Within HSE06, GeSiS3 (C2/m) is found to have a calculated E_gap of 2.4 eV.
Within r²SCAN+rVV10, VSe5 (Cmcm) is found to have a formation enthalpy of -0.4 eV per atom.
Within HSE06, Co2BiO6 (P42/mnm) is found to have a formation enthalpy of -0.8 eV per atom.
Within r2SCAN, Be2ZnTe3 (Cc) is found to have a formation enthalpy of -0.5 eV per atom.
Within r2SCAN, the (011) surface of GaSi3C3N (Pm) (remark: may be polar) is found to have a surface energy γ of 2.5 J/m².
OsWTa2 (211) (Fm-3m) was studied in r2SCAN, where its electron work function equals 4.1 eV.
CaSe (F-43m) was studied in r2SCAN, where its formation enthalpy equals -2.0 eV per atom. In experiments on CaSe (Fm-3m), the formation enthalpy is -368.2 kJ/mol (single crystal, 298 K).
Nb2Hf2C3 (R-3m) was studied in r2SCAN, where its electrical resistivity of a square nanowire 8 nm wide at 300 K (r2SCAN) equals 40.2 μΩ-cm.